Computed values

1. PdCoO2(01-12) (R-3m)/ZnS(110) (F-43m), fit 3: r²SCAN+rVV10 with HSE06 band edges (remark: this method failed a lab check: a barrier's change between two metals on one substrate) n-type Schottky barrier height 1.74 eV, p-type Schottky barrier height 1.66 eV
2. Ti3MnN4 in Pm-3m, cubic: r2SCAN meta-GGA rigidity modulus 181 GPa, Young's modulus of elasticity 442 GPa
3. NaCl(100) (Fm-3m) on BaSi2O5(100) (Pnma): r²SCAN+rVV10 interfacial work of separation 0.318 J m⁻², minimum interfacial distance 2.37 angstrom, interface dipole 1.52 eV
4. ZnS(110) (F-43m)/MgSiAs2(100) (I-42d) interface: r²SCAN+rVV10 with HSE06 band edges valence band offset Ev(ZnS) − Ev(MgSiAs2) -1.12 eV, conduction band offset Ec(ZnS) − Ec(MgSiAs2) 0.529 eV